DFT results

PBEsol on HSE06 geometries predicts that Ge on Al's site next to a vacancy of N in wurtzite AlN (P63mc) (charge -3, spin 1/2, about Cs symmetry, nucleus: Al with 4 N at 1.83 to 2.02 Å, 2.77 Å from the atom with the most spin) (remark: the sign means little, as η is near 1) has a ²⁷Al nuclear quadrupole coupling constant (NQCC) of -8.46 MHz.
r2SCAN on HSE06 geometries predicts that a Ca-on-Al substitution neighboring the O vacancy (Ca_Al–V_O) in corundum (alumina) (charge 0, spin 1/2, about C1 symmetry, nucleus: Al with 5 O at 1.83 to 1.96 Å, with the most spin) (remark: the sign means little, as η is near 1) has a ²⁷Al nuclear quadrupole coupling constant (NQCC) of 2.48 MHz.